Simulation summary

Formula & Space group & System & Theory & Remark & Result & measured \\
\hline
K3Mo2O7Br & P6_3/mmc & - & PBEsol & - & E_form -2.09 eV/atom & - \\
Pt2InBi & Pmn2_1 & - & PBEsol & - & cell volume per atom 19.9 Å3/atom & - \\
ZrTa2N3 & C2/m & at 2.5 GPa & PBE & - & cell volume per atom 11.1 Å3/atom & - \\
CdZnTe2 & R3m & - & PET-OMAD-S (machine-learned potential) & - & cell volume per atom 31.1 Å3/atom & - \\
TiTaCo2Si2 & Pmn2_1 & +0.5% uniaxial strain along [001] & MACE-MPA-0 (machine-learned potential) & - & cell volume per atom 13.2 Å3/atom & - \\
Ag3As & Pmm2 & - & LDA & doubtful: it includes the strain energy of another functional's geometry & E_form 0.14 eV/atom & - \\
PdCd3 & Pm-3m & - & PBE & - & density of states N(E) averaged over approximately EF ± 0.2 eV 0.319 states/eV per atom; avg. Fermi velocity vF 11.70 10⁵ m/s; Hill shear modulus 23.59 GPa; Hill-averaged Young's modulus 64.66 GPa; single-crystal elastic constant C11 98.70 GPa; single-crystal elastic constant C12 75.50 GPa & - \\
MgZn3O4 & P3m1 & +2% biaxial strain in the (0001) plane & rigid-ion Morse (force field) & - & cell volume per atom 11.8 Å3/atom & - \\
Cs2ZrF4I2 & P4/mmm & - & r2SCAN & - & electronic DOS g(EF) 0.489 states/eV per atom & - \\
BiCl3 & Pm-3m & -1% biaxial strain in the (001) plane & PBE & - & E_strain 2.468 meV atom⁻¹; direction-averaged in-plane stress σip (positive for tension) -0.985 GPa & - \\
WV2MoO10 & P-4 & - & PBEsol & doubtful: the k-mesh, or the interpolation on it, may be too coarse & total magnetic moment per atom 0.13 μ_B/atom & - \\
Co2NiCu2 & R3m & - & LDA & - & computed Eg 0.00 eV & - \\
BiSbSe3 & - & sheet, +2% biaxial strain in its plane & PBEsol & - & electron affinity (EA) 5.30 eV & - \\
wurtzite InAs & P6_3mc & - & LDA & - & lowest zone-center optical phonon frequency (negative if imaginary) 38.85 cm⁻¹ & - \\
hcp Mg & - & -1.5% biaxial strain in the (10-10) plane & PBE+D3(BJ) & without LO-TO splitting & highest-frequency Γ mode without LO–TO splitting 295 cm⁻¹ & unstrained Mg (hcp, P63/mmc): highest zone-centre phonon = 7.23 THz (290 K, Γ3+ mode, from force-constant fit to measured phonon data) \\
WCrB8 & C2/m & - & RPBE & - & density of states N(E) averaged over approximately EF ± 0.2 eV 0.115 states/eV per atom & - \\
FeAl2 & I4/mmm & on the lattice of RuAl2 & PBEsol & without LO-TO splitting & highest-frequency Γ mode without LO–TO splitting 426 cm⁻¹ & - \\
Sr2ZrRuO6 & I4/m & - & r²SCAN+rVV10 & - & spin polarisation of the electronic states near the Fermi level -100 %; maximum local spin moment 1.462 μ_B & - \\
Ge2CO6 & C2 & +4.5% shear strain between [010] and [100] & PBEsol & - & me* 0.52 m0 & - \\
KAgBrI & R3m & - & LDA (VWN) & - & computed direct gap Eg,dir 1.917 eV & - \\
In5ScN6 & P31m & - & PBEsol & - & cell volume per atom 15.3 Å3/atom & - \\
tetragonal CaTiO3 perovskite & - & +0.75% uniaxial strain along [100] & PBE & - & cell parameter along the c axis 7.815 angstrom; mass density 3.926 g/cm3; average nearest-neighbor distance 2.057 angstrom; distance from titanium to the closest atom in its first coordination shell 1.954 angstrom; first-shell Ti bond distance (max.) 1.972 angstrom; average lateral strain -0.175 % & unstrained CaTiO3 (perovskite, orthorhombic, Pnma): density = 4.01 g/cm³; unstrained CaTiO3 (tetragonal I4/mcm): a = 5.498, c = 7.783 Å (high-temperature phase, above 1498 K transition) \\
Ni3O4 & Fd-3m & - & PBE & doubtful: the average over energy may be far from the value at the Fermi level itself, and can even change the other way & density of states N(E) averaged over approximately EF ± 0.4 eV 0.625 states/eV per atom & - \\
Ba2HgMgO4 & P4/mmm & - & optB88-vdW & - & me* 0.70 m0 & - \\